Relaxed structures from a DFT study of these cases:
- an O vacancy with 2 N in place of 2 O beside it near the interface of amorphous HfO2 on amorphous SiO2
- an O vacancy near the interface of amorphous HfO2 on amorphous SiO2

They can include metastable forms and reference structures, such as a clean host or a free molecule. Learned potentials proposed many of the starting structures, and made any amorphous part.

A periodic cell (Hf40N2O147Si35, charge +3, net moment 1 μB), relaxed in r2SCAN:
224
Lattice="11 0 0 0 11 0 0 0 24.3671" pbc="T T T"
Hf 7.988 7.397 0.042
Si 7.97 2.372 0.149
O 6.997 3.691 0.118
Hf 3.201 10.739 0.246
O 0.709 8.628 0.469
O 1.117 3.297 0.564
O 7.022 1.237 0.92
Hf 4.296 7.601 0.893
O 9.289 2.824 1.034
Hf 10.58 4.701 1.093
O 6.208 8.07 1.242
Hf 10.736 10.247 1.217
O 1.493 0.253 1.336
O 8.696 5.798 1.271
O 8.993 8.695 1.406
Hf 7.26 10.088 1.489
O 3.918 0.853 1.861
O 3.313 9.246 1.933
O 9.085 0.178 1.995
Hf 2.205 2.145 2.018
O 0.563 5.992 2.323
O 4.18 3.315 2.364
O 3.385 6.714 2.482
Hf 5.656 1.921 2.589
O 7.369 2.978 2.917
Hf 7.79 4.957 2.89
O 5.795 10.791 2.91
O 0.247 1.791 3.009
O 0.183 9.123 2.975
Hf 9.261 1.952 3.053
O 9.756 4.226 3.178
Hf 1.65 7.688 3.233
O 1.803 3.731 3.357
O 5.851 5.462 3.416
O 7.595 9.262 3.352
Hf 3.814 4.954 3.506
Hf 9.338 8.304 3.458
Hf 3.678 10.494 3.502
O 2.577 1.107 3.935
O 8.207 6.64 4.023
Hf 0.325 5.089 4.315
O 8.209 0.672 4.379
O 10.874 7.156 4.534
O 5.438 1.692 4.587
O 2.166 6.059 4.632
O 2.717 8.825 4.561
Hf 6.665 10.242 4.839
Hf 1.121 2.118 4.923
O 9.936 2.485 5.204
O 4.649 10.27 5.247
O 3.919 3.919 5.28
O 7.417 4.434 5.313
Hf 6.542 6.322 5.308
O 6.144 8.305 5.389
O 9.21 9.002 5.419
O 0.241 0.315 5.526
O 4.509 6.374 5.591
O 1.265 3.94 5.813
O 10.082 5.327 5.994
Hf 9.21 0.533 6.098
Hf 4.168 8.428 6.112
Hf 4.485 2.203 6.23
Hf 8.852 3.773 6.429
Hf 9.832 7.348 6.381
Hf 2.819 5.236 6.519
O 2.458 1.596 6.58
O 7.339 10.754 6.729
O 7.893 6.639 6.98
Hf 0.959 10.301 7.039
O 0.48 8.295 7.108
O 8.403 1.964 7.231
O 2.796 9.577 7.422
O 4.873 0.628 7.569
O 5.958 2.884 7.585
O 3.396 6.966 7.676
O 10.002 10.534 7.746
O 1.22 5.755 7.804
O 3.471 3.737 7.877
O 5.156 8.898 7.893
Hf 6.816 0.991 8.255
O 0.262 3.069 8.289
O 8.974 4.394 8.405
Hf 2.022 2.261 8.483
O 5.653 5.753 8.527
Hf 1.713 7.651 8.642
O 1.212 0.392 8.696
Hf 7.78 6.074 8.97
O 9.807 6.765 9.021
Hf 4.024 10.457 8.979
Hf 10.904 4.815 9.073
Hf 5.185 3.868 9.19
Hf 4.965 7.54 9.236
O 3.514 1.454 9.611
O 6.088 10.534 9.621
O 8.478 1.121 9.67
O 7.002 7.77 9.655
O 3.223 8.515 9.747
O 0.478 9.033 9.745
Hf 10.285 10.832 9.729
O 7.056 4.521 10.138
O 5.969 2.285 10.234
O 1.077 6.399 10.251
N 2.043 3.816 10.55
Hf 8.261 2.938 10.588
N 3.321 4.266 10.676
O 9.158 9.349 10.702
O 10.131 3.859 10.838
Hf 10.407 7.673 10.803
O 10.997 1.14 10.976
Hf 7.128 9.425 10.981
O 5.184 8.379 11.243
O 4.004 10.68 11.323
Hf 4.329 1.668 11.515
O 8.82 6.586 11.546
Hf 0.565 2.741 11.886
Hf 2.041 5.598 12.001
Si 4.241 9.315 12.191
O 7.35 10.909 12.211
O 8.054 2.438 12.428
O 2.564 2.035 12.462
O 0.57 7.109 12.52
O 2.878 8.74 12.836
O 7.22 8.132 12.861
O 5.587 1.68 12.99
Si 8.322 6.915 13.044
Si 7.153 1.247 13.096
O 0.952 4.436 13.27
O 3.429 6.091 13.289
O 5.216 9.672 13.458
O 0.412 1.945 13.711
Si 1.934 1.48 13.914
O 7.733 5.698 13.901
O 9.494 7.678 13.871
O 2.089 10.907 13.925
Si 0.069 7.418 14.066
Si 6.261 8.643 14.148
Si 2.259 9.361 14.23
O 7.598 0.96 14.611
O 9.655 4.162 14.643
Si 4.377 6.1 14.604
O 5.501 7.294 14.568
O 0.817 8.735 14.553
O 5.028 4.616 14.723
Si 0.217 4.571 14.792
O 2.81 2.175 15.035
O 0.379 6.174 15.022
Si 8.301 4.871 15.203
O 7.268 9.379 15.161
O 3.243 9.143 15.465
Si 7.872 10.819 15.709
O 7.205 3.842 15.792
O 3.586 6.343 15.999
Si 5.6 3.845 16.05
O 0.814 3.852 16.08
O 9.438 10.861 16.135
O 5.052 2.334 16.267
O 8.701 5.925 16.368
Si 3.513 1.888 16.47
O 3.263 0.364 16.875
O 0.487 1.334 16.908
Si 3.51 9.785 16.927
O 7.11 0.138 17.084
Si 1.064 2.816 17.317
O 5.052 9.615 17.268
Si 10.143 0.565 17.429
O 5.034 4.637 17.357
Si 4.307 6.091 17.443
O 2.666 2.769 17.532
O 5.543 7.094 17.687
Si 8.965 5.783 17.965
O 2.612 9.004 17.999
Si 6.289 10.199 18.088
O 9.265 1.703 18.201
O 8.96 4.228 18.341
O 10.314 6.557 18.389
O 3.216 6.424 18.587
O 7.114 8.911 18.622
O 10.402 10.443 18.564
O 0.34 3.255 18.692
O 7.8 6.404 18.846
Si 6.578 7.407 18.881
Si 9.759 3.02 19.014
Si 2.677 7.866 19.15
O 5.907 0.101 19.365
O 1.217 7.683 19.729
Si 10.692 7.226 19.815
Si 9.847 10.145 20.062
O 9.822 8.539 20.215
O 5.925 7.16 20.333
O 3.646 8.412 20.346
O 8.374 10.746 20.359
Si 6.922 0.419 20.579
O 9.502 2.912 20.615
O 7.064 2.013 20.741
O 10.481 6.132 21.009
O 10.857 10.868 21.118
Si 4.673 7.551 21.258
Si 8.193 2.821 21.563
O 3.85 6.264 21.784
O 6.224 10.855 21.92
O 7.641 4.282 21.978
O 0.997 7.523 22.509
O 5.314 8.422 22.489
Si 0.353 0.318 22.571
O 0.899 1.862 22.582
Si 10.639 6.575 22.561
O 2.499 4.104 22.792
O 5.096 4.181 22.766
Si 3.783 5.117 22.933
O 1.666 10.286 22.949
O 8.435 2.038 22.994
Si 6.049 9.754 23.047
O 9.373 7.425 23.059
Si 6.594 4.609 23.174
Si 1.859 2.801 23.503
Si 1.543 8.658 23.475
O 10.802 5.37 23.644
O 6.689 6.146 23.594
O 7.455 9.41 23.803
O 10.346 10.992 23.768
O 3.115 8.622 23.88
O 2.959 1.794 24.167
O 5.174 10.34 24.298
O 3.839 5.897 24.35

A periodic cell (Hf40N2O147Si35, charge +3, net moment 1 μB), relaxed in r2SCAN:
224
Lattice="11 0 0 0 11 0 0 0 24.3671" pbc="T T T"
O 6.983 3.667 0.118
Hf 7.978 7.373 0.083
Si 7.944 2.35 0.179
Hf 3.218 10.739 0.263
O 0.704 8.646 0.495
O 1.126 3.291 0.636
Hf 4.278 7.582 0.908
O 6.994 1.232 0.964
O 9.266 2.795 1.068
Hf 10.526 4.667 1.115
O 6.187 8.04 1.237
Hf 10.735 10.259 1.278
O 1.518 0.235 1.353
O 8.659 5.791 1.38
O 8.984 8.681 1.425
Hf 7.231 10.074 1.493
O 3.903 0.856 1.912
O 3.325 9.236 1.945
O 9.03 0.133 2.01
Hf 2.166 2.094 2.087
O 0.546 5.918 2.348
O 4.116 3.341 2.501
O 3.386 6.676 2.501
Hf 5.616 1.933 2.661
O 5.779 10.775 2.942
O 0.191 1.611 3.013
O 7.332 2.989 2.982
O 0.179 9.098 2.992
Hf 9.211 1.904 3.079
Hf 7.81 4.971 3.063
O 9.746 4.158 3.217
Hf 1.652 7.676 3.275
O 7.532 9.173 3.34
Hf 9.307 8.283 3.467
Hf 3.684 10.45 3.533
O 1.619 3.577 3.557
Hf 3.911 5.024 3.644
O 5.887 5.457 3.61
O 2.543 1.034 4.003
O 8.249 6.633 4.178
Hf 0.283 5.064 4.309
O 8.149 0.622 4.379
O 10.91 7.161 4.525
O 5.33 1.677 4.623
O 2.148 5.991 4.648
O 2.755 8.76 4.571
Hf 6.658 10.151 4.847
Hf 1.048 1.97 4.977
O 9.951 2.384 5.196
O 4.657 10.215 5.277
O 3.826 3.885 5.373
O 7.546 4.427 5.444
O 9.221 9.068 5.397
O 6.144 8.229 5.482
O 0.222 0.176 5.587
Hf 6.558 6.248 5.605
O 4.45 6.354 5.595
O 1.259 3.882 5.855
O 10.126 5.315 6.018
Hf 9.187 0.373 6.085
Hf 4.196 8.412 6.197
Hf 4.364 2.121 6.277
Hf 9.954 7.395 6.357
Hf 8.998 3.682 6.518
Hf 2.816 5.295 6.582
O 2.306 1.505 6.73
O 7.312 10.655 6.738
O 8.074 6.817 6.979
O 8.35 1.887 7.14
O 0.471 8.479 7.125
Hf 0.96 10.522 7.284
O 4.857 0.544 7.546
O 5.866 2.836 7.506
O 2.74 9.614 7.541
O 1.147 5.893 7.7
O 3.39 6.965 7.718
O 0.209 3.243 7.869
O 9.951 10.63 7.858
O 3.392 3.815 7.969
O 5.893 5.788 8.01
O 5.112 8.811 8.001
Hf 6.78 0.989 8.169
O 8.854 4.293 8.518
Hf 1.708 7.769 8.612
Hf 1.946 2.402 8.722
Hf 7.84 6.195 8.903
O 0.972 0.656 8.974
Hf 5.233 4.096 9.05
O 9.85 6.768 9.02
Hf 4.11 10.366 9.027
Hf 10.955 4.838 9.069
Hf 4.852 7.339 9.395
O 8.412 1.286 9.609
O 3.525 1.435 9.582
O 6.145 10.591 9.645
O 6.918 7.728 9.691
O 3.226 8.525 9.798
O 0.481 9.145 9.755
Hf 10.16 10.989 9.869
O 6.926 4.785 10.125
O 5.956 2.498 10.18
N 1.555 3.897 10.242
O 1.09 6.486 10.164
N 3.92 5.431 10.275
Hf 8.115 3.139 10.361
O 9.117 9.341 10.641
O 9.951 3.955 10.842
Hf 10.455 7.723 10.774
Hf 7.113 9.389 10.972
O 10.632 1.251 11.304
O 5.195 8.35 11.275
O 4.05 10.653 11.312
Hf 4.423 1.63 11.454
O 8.861 6.638 11.531
Hf 2.083 5.48 11.732
O 7.514 10.931 12.123
Si 4.269 9.307 12.206
O 2.825 2.208 12.416
O 8.276 2.466 12.373
O 0.649 7.081 12.433
Hf 10.379 2.755 12.505
O 5.77 1.73 12.89
O 7.267 8.159 12.877
O 2.949 8.705 12.881
Si 7.293 1.243 13.014
Si 8.39 6.965 13.027
O 0.859 4.364 13.125
O 3.402 5.948 13.149
O 5.29 9.728 13.423
Si 2.087 1.593 13.745
O 2.229 10.991 13.703
O 0.515 1.903 13.842
O 9.583 7.723 13.819
O 7.817 5.743 13.904
Si 0.168 7.448 13.96
Si 6.271 8.651 14.138
Si 2.287 9.472 14.174
O 9.705 4.08 14.405
O 0.847 8.809 14.447
O 7.775 0.949 14.523
Si 4.344 6.07 14.463
O 5.445 7.307 14.454
O 5.077 4.629 14.64
Si 0.293 4.604 14.681
O 0.442 6.192 14.922
O 2.874 2.21 14.987
Si 8.376 4.809 15.122
O 7.271 9.388 15.169
O 3.202 9.299 15.466
O 7.242 3.83 15.712
Si 7.915 10.83 15.687
O 3.532 6.33 15.851
O 0.74 3.89 16.027
Si 5.625 3.893 15.992
O 9.461 10.85 16.18
O 5.054 2.407 16.294
O 8.988 5.695 16.312
Si 3.498 1.975 16.453
O 3.198 0.482 16.946
O 0.478 1.384 16.93
Si 3.467 9.904 16.94
O 7.107 0.23 17.013
O 5.022 9.78 17.226
Si 1.031 2.885 17.285
O 5.094 4.77 17.259
Si 4.241 6.16 17.314
Si 10.156 0.592 17.463
O 2.637 2.905 17.468
O 5.369 7.275 17.601
Si 8.97 5.741 17.944
O 2.601 9.059 17.992
Si 6.28 10.31 18.039
O 9.26 1.735 18.212
O 3.12 6.432 18.45
O 10.264 6.55 18.444
O 8.856 4.257 18.533
O 7.671 6.467 18.462
O 7.072 8.988 18.544
O 0.295 3.347 18.65
O 10.436 10.488 18.61
Si 6.5 7.486 18.733
Si 9.746 3.037 19.059
Si 2.655 7.87 19.094
O 5.935 0.19 19.338
O 1.208 7.693 19.715
Si 10.687 7.233 19.846
Si 9.859 10.163 20.095
O 5.953 7.165 20.223
O 9.824 8.555 20.235
O 3.66 8.361 20.281
O 8.378 10.752 20.357
Si 6.933 0.435 20.581
O 9.554 2.856 20.666
O 7.088 2.023 20.775
O 10.482 6.145 21.045
Si 4.707 7.522 21.189
O 10.849 10.878 21.173
Si 8.231 2.8 21.604
O 3.9 6.229 21.733
O 6.228 10.837 21.902
O 7.691 4.268 22.004
O 5.326 8.406 22.423
Si 0.355 0.33 22.624
O 0.902 1.873 22.643
Si 10.636 6.573 22.602
O 1 7.514 22.55
O 5.115 4.165 22.748
O 2.509 4.102 22.827
Si 3.807 5.109 22.911
O 8.438 2.006 23.033
Si 6.051 9.727 23.025
O 1.671 10.294 22.978
O 9.375 7.421 23.105
Si 6.611 4.589 23.175
Si 1.54 8.665 23.504
Si 1.872 2.809 23.561
O 6.71 6.126 23.589
O 10.773 5.35 23.675
O 10.356 0.004 23.825
O 7.442 9.379 23.809
O 3.117 8.623 23.893
O 2.972 1.798 24.214
O 3.859 5.907 24.316
O 5.18 10.324 24.282

A periodic cell (Hf40N2O147Si35, charge +3, net moment 1 μB), relaxed in r2SCAN:
224
Lattice="11 0 0 0 11 0 0 0 24.3671" pbc="T T T"
Si 7.956 2.382 0.147
O 6.97 3.686 0.097
Hf 7.983 7.387 0.075
Hf 3.202 10.751 0.238
O 0.701 8.65 0.462
O 1.125 3.304 0.615
O 7.009 1.25 0.926
Hf 4.289 7.609 0.904
O 9.273 2.833 1.042
Hf 10.547 4.697 1.1
Hf 10.732 10.262 1.221
O 1.503 0.262 1.321
O 6.2 8.064 1.255
O 8.681 5.804 1.351
O 8.997 8.705 1.414
Hf 7.251 10.092 1.485
O 3.907 0.871 1.877
O 3.301 9.249 1.941
O 9.062 0.175 1.987
Hf 2.181 2.12 2.058
O 0.581 5.955 2.336
O 4.141 3.354 2.458
O 3.409 6.709 2.507
Hf 5.638 1.948 2.596
O 7.356 2.997 2.939
O 5.789 10.8 2.906
O 0.226 1.695 3.002
Hf 7.822 4.967 3.019
O 0.205 9.133 2.967
Hf 9.246 1.937 3.063
O 9.775 4.197 3.204
Hf 1.672 7.705 3.262
O 7.585 9.255 3.349
O 1.7 3.639 3.536
O 5.898 5.488 3.528
Hf 9.348 8.332 3.468
Hf 3.697 10.484 3.507
Hf 3.918 5.024 3.611
O 2.553 1.059 3.956
O 8.254 6.677 4.126
Hf 0.324 5.108 4.299
O 8.209 0.668 4.38
O 10.922 7.186 4.519
O 5.405 1.688 4.577
O 2.763 8.805 4.571
O 2.199 6.031 4.664
Hf 6.668 10.248 4.834
Hf 1.077 2.016 4.953
O 9.975 2.437 5.202
O 4.655 10.286 5.269
O 3.902 3.916 5.36
O 7.551 4.469 5.358
O 6.163 8.315 5.426
O 9.242 9.045 5.412
O 0.24 0.223 5.543
Hf 6.636 6.348 5.474
O 4.55 6.382 5.627
O 1.314 3.92 5.83
O 10.153 5.345 5.994
Hf 9.204 0.456 6.116
Hf 4.457 2.15 6.24
Hf 4.201 8.46 6.155
Hf 9.908 7.388 6.38
Hf 8.975 3.743 6.496
O 2.4 1.567 6.639
Hf 2.905 5.299 6.596
O 7.328 10.742 6.713
O 8.015 6.733 7.05
O 0.529 8.358 7.116
O 8.435 1.935 7.236
Hf 0.977 10.389 7.154
O 5.938 2.881 7.48
O 2.798 9.616 7.51
O 4.871 0.621 7.592
O 1.247 5.816 7.748
O 3.459 6.985 7.723
O 0.25 3.235 7.818
O 9.986 10.478 7.768
O 5.184 8.906 7.922
O 3.443 3.816 7.994
Hf 6.811 1.028 8.246
O 8.975 4.403 8.43
O 5.792 5.801 8.423
Hf 1.946 2.355 8.559
Hf 1.753 7.7 8.655
O 1.035 0.557 8.799
Hf 10.976 4.807 9.049
Hf 7.888 6.114 9.087
O 9.931 6.74 9.065
Hf 4.098 10.476 9.071
Hf 5.3 3.941 9.159
Hf 5.01 7.538 9.258
O 3.487 1.495 9.589
O 6.137 10.55 9.598
O 8.504 1.069 9.663
O 7.019 7.799 9.671
O 3.27 8.531 9.77
O 0.514 9.026 9.775
Hf 10.216 10.805 9.787
O 6.1 2.26 10.054
O 7.06 4.578 10.191
O 1.206 6.367 10.216
N 1.391 3.625 10.363
Hf 8.159 2.889 10.585
O 9.18 9.276 10.738
O 10.007 3.782 10.801
N 3.896 4.181 10.845
Hf 10.501 7.649 10.853
Hf 7.154 9.46 10.976
O 10.822 0.927 11.243
O 5.221 8.482 11.231
O 4.029 10.792 11.312
O 8.8 6.541 11.421
Hf 4.196 1.923 11.483
Hf 2.123 5.363 11.851
Hf 0.302 2.624 11.976
Si 4.274 9.431 12.178
O 7.342 10.947 12.202
O 2.399 2 12.433
O 8.052 2.443 12.454
O 0.715 6.972 12.464
O 7.265 8.143 12.823
O 2.93 8.816 12.824
O 5.548 1.782 12.876
Si 8.353 6.909 12.937
Si 7.085 1.273 13.083
O 3.449 6.025 13.142
O 0.979 4.37 13.222
O 5.263 9.726 13.454
O 9.618 7.671 13.62
Si 1.879 1.485 13.943
O 0.355 1.973 13.886
O 7.792 5.73 13.86
Si 0.166 7.329 13.973
O 2.005 10.911 13.991
Si 6.28 8.644 14.102
Si 2.281 9.367 14.223
O 5.493 7.287 14.447
Si 4.379 6.084 14.48
O 0.879 8.643 14.51
O 7.458 0.957 14.615
O 9.658 4.119 14.576
O 5.043 4.609 14.635
Si 0.232 4.497 14.74
O 2.853 2.195 14.979
O 0.358 6.105 14.972
Si 8.336 4.874 15.154
O 7.275 9.354 15.151
O 3.271 9.165 15.459
O 7.213 3.875 15.743
Si 7.819 10.823 15.701
O 3.579 6.35 15.87
Si 5.604 3.867 15.984
O 0.797 3.834 16.074
O 9.389 10.914 16.114
O 5.07 2.356 16.231
O 8.761 5.909 16.324
Si 3.529 1.915 16.429
O 3.272 0.395 16.84
O 0.483 1.32 16.92
Si 3.48 9.814 16.926
O 7.066 0.115 17.086
Si 1.065 2.805 17.31
O 5.008 4.67 17.269
Si 4.284 6.126 17.329
Si 10.117 0.576 17.418
O 4.994 9.617 17.355
O 2.672 2.781 17.496
O 5.53 7.113 17.599
Si 8.973 5.787 17.932
O 2.529 9.053 17.972
Si 6.262 10.197 18.122
O 9.258 1.716 18.207
O 8.982 4.239 18.332
O 10.293 6.585 18.394
O 3.184 6.469 18.462
O 10.363 10.441 18.549
O 7.085 8.902 18.642
O 0.354 3.247 18.692
O 7.763 6.389 18.764
Si 6.541 7.388 18.826
Si 9.771 3.03 19.013
Si 2.649 7.885 19.091
O 5.91 0.112 19.397
O 1.22 7.659 19.729
Si 10.687 7.234 19.823
Si 9.847 10.161 20.064
O 9.84 8.557 20.239
O 5.878 7.098 20.27
O 3.643 8.412 20.276
O 8.375 10.751 20.379
Si 6.93 0.437 20.601
O 9.513 2.933 20.617
O 7.077 2.032 20.743
O 10.465 6.142 21.019
O 10.864 10.903 21.108
Si 4.654 7.552 21.206
Si 8.204 2.841 21.564
O 3.814 6.293 21.777
O 7.645 4.3 21.976
O 6.244 10.896 21.957
O 5.313 8.447 22.413
O 0.991 7.521 22.521
Si 0.354 0.336 22.571
O 0.897 1.881 22.616
Si 10.629 6.578 22.571
O 5.085 4.215 22.737
O 2.487 4.125 22.821
Si 3.771 5.145 22.925
O 1.668 10.299 22.943
O 8.445 2.056 22.996
Si 6.048 9.75 23.036
O 9.367 7.421 23.089
Si 6.586 4.621 23.162
Si 1.861 2.818 23.536
Si 1.54 8.668 23.472
O 6.692 6.153 23.599
O 10.781 5.364 23.654
O 7.442 9.387 23.808
O 10.347 10.999 23.766
O 3.113 8.633 23.88
O 2.969 1.81 24.183
O 3.842 5.92 24.344
O 5.171 10.32 24.302

A periodic cell (Hf40N2O147Si35, charge +4), relaxed in r2SCAN:
224
Lattice="11 0 0 0 11 0 0 0 24.3671" pbc="T T T"
Si 7.98 2.341 0.229
O 7.074 3.739 0.289
Hf 3.231 10.712 0.278
O 0.722 8.621 0.469
O 1.167 3.272 0.563
Hf 4.324 7.583 0.88
O 7.004 1.228 0.974
O 9.314 2.785 1.081
Hf 10.644 4.682 1.067
O 8.802 5.793 1.132
O 6.235 8.078 1.235
Hf 10.748 10.227 1.253
O 1.52 0.216 1.389
O 8.999 8.667 1.406
Hf 7.247 10.049 1.505
O 3.935 0.818 1.913
O 3.371 9.229 1.949
O 9.072 0.141 2.029
Hf 2.214 2.113 2.042
O 0.541 5.99 2.333
O 4.155 3.272 2.381
O 3.375 6.672 2.449
Hf 5.651 1.892 2.64
Hf 7.769 4.892 2.61
O 0.241 1.733 3.043
O 7.382 2.933 2.989
O 0.168 9.057 2.987
O 5.825 10.758 2.975
Hf 9.253 1.898 3.098
O 9.711 4.211 3.147
Hf 1.658 7.646 3.228
O 5.851 5.365 3.323
O 1.75 3.699 3.356
O 7.596 9.188 3.354
Hf 3.796 4.93 3.499
Hf 9.329 8.217 3.46
Hf 3.718 10.458 3.546
O 8.166 6.496 3.851
O 2.621 1.095 4.035
Hf 0.251 5.061 4.309
O 8.238 0.598 4.463
O 2.785 8.757 4.534
O 5.418 1.667 4.623
O 2.123 6.017 4.602
O 10.864 7.124 4.587
Hf 1.094 2.094 4.936
Hf 6.729 10.13 4.89
O 9.876 2.443 5.232
Hf 6.545 6.228 5.179
O 3.803 3.836 5.257
O 4.693 10.214 5.31
O 6.138 8.216 5.423
O 9.115 8.903 5.435
O 0.226 0.264 5.532
O 7.172 4.351 5.529
O 4.474 6.283 5.489
O 1.169 3.922 5.827
O 9.965 5.277 5.959
Hf 4.175 8.319 6.084
Hf 9.234 0.522 6.19
Hf 4.378 2.139 6.203
Hf 8.751 3.742 6.394
Hf 9.883 7.346 6.433
Hf 2.745 5.198 6.472
O 2.298 1.536 6.697
O 7.399 10.659 6.81
O 7.901 6.63 6.903
O 0.346 8.587 7.154
Hf 1.168 10.616 7.151
O 8.343 1.958 7.3
O 2.745 9.394 7.369
O 5.867 2.781 7.526
O 1.007 5.919 7.635
O 4.694 0.619 7.685
O 3.312 6.866 7.661
O 3.444 3.751 7.827
O 10.373 0.044 7.969
O 5.064 8.771 7.959
Hf 6.721 0.917 8.267
O 8.956 4.3 8.431
O 5.637 5.706 8.405
Hf 1.602 7.733 8.523
O 0.479 3.111 8.562
Hf 2.254 2.36 8.771
Hf 7.689 6.107 8.845
O 2.044 0.333 8.969
Hf 10.868 4.891 9.035
O 9.685 6.826 8.952
Hf 3.906 10.273 8.967
Hf 5.244 3.784 9.155
Hf 4.825 7.365 9.264
O 8.477 0.972 9.628
O 6.001 10.488 9.618
O 6.903 7.727 9.668
O 3.102 8.391 9.759
O 0.384 9.122 9.809
O 3.952 2.278 9.924
Hf 10.203 10.918 9.956
O 6.355 2.221 10.074
O 7.044 4.543 10.079
Hf 8.335 2.972 10.174
O 0.92 6.427 10.177
N 2.354 4.216 10.474
N 3.369 4.932 10.492
Hf 10.3 7.703 10.749
O 10.074 4.057 10.821
O 9.026 9.411 10.808
O 10.835 1.408 11.048
Hf 6.995 9.376 10.967
O 5.085 8.291 11.241
O 3.907 10.595 11.196
Hf 4.769 1.444 11.566
O 8.76 6.686 11.621
O 6.925 0.13 12.029
Hf 1.93 5.739 12.007
Si 4.114 9.26 12.127
O 8.454 2.362 12.228
O 3.091 2.002 12.438
Hf 10.481 2.803 12.437
O 0.442 7.205 12.483
O 2.796 8.669 12.837
O 7.135 8.212 12.895
Si 7.294 1.404 12.979
O 5.921 2.235 12.985
Si 8.262 7.016 13.106
O 0.823 4.414 13.195
O 3.305 6.058 13.357
O 5.094 9.723 13.378
Si 2.208 1.545 13.716
O 0.626 1.853 13.652
O 2.305 10.948 13.814
O 7.716 5.766 13.959
Si 10.994 7.544 14.041
O 9.409 7.79 13.958
Si 6.129 8.727 14.148
Si 2.24 9.42 14.211
O 7.885 0.949 14.398
O 9.647 4.096 14.392
O 0.748 8.872 14.492
Si 4.295 6.128 14.633
O 5.375 7.375 14.562
Si 0.201 4.658 14.741
O 5.035 4.692 14.75
O 0.344 6.254 14.935
O 2.823 2.268 14.998
Si 8.307 4.804 15.14
O 7.158 9.5 15.115
O 3.142 9.162 15.501
Si 7.89 10.892 15.634
O 7.2 3.801 15.737
O 3.504 6.34 16.031
O 0.676 3.921 16.055
Si 5.589 3.901 16.065
O 9.413 10.85 16.182
O 4.993 2.419 16.338
O 8.95 5.668 16.329
Si 3.439 1.969 16.458
O 3.137 0.445 16.861
O 7.057 0.36 16.922
O 0.404 1.407 16.909
Si 3.468 9.875 16.925
O 5.043 9.831 17.129
Si 0.971 2.89 17.302
O 5.127 4.771 17.368
Si 10.1 0.604 17.467
O 2.575 2.876 17.491
Si 4.271 6.16 17.46
O 5.384 7.308 17.662
Si 8.963 5.749 17.96
Si 6.283 10.393 17.956
O 2.708 9.061 18.072
O 9.203 1.743 18.225
O 10.297 6.526 18.409
O 7.117 9.081 18.429
O 7.715 6.553 18.496
O 8.805 4.278 18.576
O 3.186 6.43 18.626
O 10.402 10.5 18.605
O 0.239 3.345 18.668
Si 6.554 7.592 18.735
Si 9.69 3.042 19.081
Si 2.689 7.891 19.192
O 5.941 0.235 19.281
O 1.192 7.764 19.692
Si 10.692 7.24 19.806
Si 9.831 10.147 20.087
O 6.028 7.357 20.248
O 9.781 8.534 20.189
O 3.632 8.36 20.437
O 8.359 10.758 20.371
Si 6.905 0.434 20.562
O 9.505 2.851 20.689
O 7.043 2.018 20.82
O 10.538 6.133 20.995
Si 4.766 7.528 21.242
O 10.84 10.829 21.17
Si 8.192 2.794 21.638
O 4.076 6.141 21.716
O 6.161 10.78 21.838
O 7.692 4.265 22.096
Si 10.719 6.556 22.547
O 1.068 7.512 22.502
O 5.359 8.357 22.532
Si 0.374 0.307 22.6
O 0.94 1.844 22.587
O 2.575 4.057 22.774
O 5.163 4.092 22.911
Si 3.863 5.067 22.921
O 9.445 7.41 23.029
Si 6.061 9.738 23.031
O 1.689 10.28 22.97
O 8.39 2.002 23.069
Si 6.642 4.598 23.286
Si 1.915 2.772 23.503
Si 1.572 8.655 23.482
O 10.901 5.35 23.621
O 6.7 6.141 23.668
O 10.38 0.01 23.818
O 7.484 9.434 23.781
O 3.142 8.624 23.898
O 2.99 1.757 24.198
O 3.84 5.911 24.3
Hf 8.047 7.435 24.35
O 5.204 10.339 24.29
